[GFN1-xTB (tight binding)] cubic titanium(IV) sulfide [Fd3̄m], ε_biax = -1% in the (110) plane: calculated smallest direct gap = 0.212 eV
[SevenNet-0 (machine-learned potential)] Gd2S3-type scandia: energy relative to the Pbca structure = 109.8 meV/atom
[PET-OMat-S (machine-learned potential)] MnFeSn₂ [P4/mmm] (remark: not the ground state): lowest optical phonon at the zone centre (negative if imaginary) = 99.94 cm⁻¹
[r²SCAN+rVV10] Ni3AgSn3 [Cm], on the lattice of Ni3CuSn3: density of states within about 0.2 eV of the Fermi level = 0.486 states/eV per atom
[r²SCAN+D3(BJ)] C4H10Se [P21], at 4 GPa: hole mass (harmonic mean over directions) = 2.957 m_e
[WC] Sc₂HfIn [P4/mmm]: elastic constant C13 = 72.01 GPa, elastic constant C33 = 96.86 GPa, elastic constant C44 = 79.94 GPa, Poisson's ratio (Hill average) = 0.267, longitudinal speed of sound in a polycrystal = 4.414 km/s, transverse speed of sound in a polycrystal = 2.489 km/s
[rev-vdW-DF2] Hf₄PbSe₈Te₂ [P3m1]: calculated band gap = 0.00 eV
[DFT-PBEsol] HfNb₂WC₄ [R3m]: volume = 11.1 Å³/atom
[DFT (LDA)] Pd₂CuIn [P4/mmm], ε_biax = +2% in the (110) plane: density of states within about 0.2 eV of the Fermi level = 0.226 states/eV per atom, mean Fermi velocity = 5.667 10⁵ m/s
[PET-OMat-S (machine-learned potential)] TiNb₄ [C2/m], +1.6% strain applied along the [100] axis: volume = 18.1 Å³/atom
[r²SCAN+D3(BJ)] Zn₂SnGeS₆ [R3]: volume = 20.0 Å³/atom
[PET-MAD-S 1.6+D3(BJ) (machine-learned potential)] indium(III) antimonide (InSb) [P4₂/mnm]: energy of formation = -0.11 eV/atom; vs experimental value: InSb (zincblende, F-43m): formation enthalpy = -30.5 kJ/mol (300 K)
[r²SCAN+rVV10] Ta₂MoSe₂Te₄ [P3m1]: density of states within about 0.2 eV of the Fermi level = 0.668 states/eV per atom
[DFT (r2SCAN)] CoNiAu₂Sn₈ [Fmmm]: lattice constant a = 8.985 Å, lattice constant b = 9.042 Å, lattice constant c = 13.25 Å, density = 9.017 g/cm³, mean distance to the nearest neighbour = 2.743 Å
[DFT-PBEsol] Co3PtPd3Al [C2/c]: net moment = 0.72 μB/atom
[DFT-PBEsol] CaBiTe₂Br [C2/m]: mean electron mass = 0.21 m_e
[MACE-MPA-0 (machine-learned potential)] Pd₄NiCuSn₂ [Pmmm], strained +3% in shear between [010] and [001]: energy relative to the unstrained cell = 2.629 meV/atom, shear stress = 1.800 GPa
[DFT (LDA)] NbRhPtPd [P4mm], on the lattice of CrRhPtPd: density of states within about 0.4 eV of the Fermi level = 0.843 states/eV per atom
[PET-OMat-S (machine-learned potential)] Ru₃Al₅ [C2/m]: lowest optical phonon at the zone centre (negative if imaginary) = 101.8 cm⁻¹
[MACE-MPA-0 (machine-learned potential)] Sr₅TaSb₃O₁₅ [P3m1]: volume = 13.9 Å³/atom
[DFT-PBEsol] Mn₅Pd [Pmmm]: density of states within about 0.2 eV of the Fermi level = 1.026 states/eV per atom
[DFT-PBEsol] BaCaV₂O₇ [C2]: lowest optical phonon at the zone centre (negative if imaginary) = 40.86 cm⁻¹, mean electronic relative permittivity = 3.634, long-wavelength refractive index (mean over directions) = 1.906
[N12] Sr₈Te₃SeH₈ [C2/m] (remark: doubtful: it includes the strain energy of another functional's geometry): energy of formation = -0.85 eV/atom
[DFT-PBEsol] BaW₂O₆ [P3̄1m]: bulk modulus = 93 GPa
[BEEF-vdW] Co₂IrSi₂ [P3m1] (remark: doubtful: it includes the strain energy of another functional's geometry): energy of formation = -0.04 eV/atom
[HSE06+D3] thiourea (CH₄N₂S) [P2₁2₁2], under 0.5 GPa pressure: calculated smallest direct gap = 4.902 eV
[PBEsol+D3] GaSCl [P3m1] (remark: doubtful: it includes the strain energy of another functional's geometry): energy relative to the R3m structure = 0.97 meV/atom
[PET-MAD-S 1.6 (machine-learned potential)] CsKNH₅ [Cm]: volume = 17.9 Å³/atom
[HSE06+BSE] o-hafnia [Pca2₁], uniaxially strained by -2.25% along [001], zero transverse strain: refractive index at 589 nm with excitons = 2.249; vs experimental value: unstrained HfO2 (phase not stated): refractive index = 2.08 (at 480 nm)
[hybrid DFT (HSE06)] MgSnZnSe3 [P3m1], on the lattice of CdSnZnSe3 (remark: doubtful): calculated smallest direct gap = 1.057 eV
[SevenNet-0 (machine-learned potential)] InYTe₂ [P4/mmm]: bulk modulus = 45 GPa
[hybrid DFT (HSE06)] wurtzite-stannite copper zinc tin sulfide, under 8 GPa pressure: calculated smallest direct gap = 1.644 eV, median energy of the optical transitions = 6.910 eV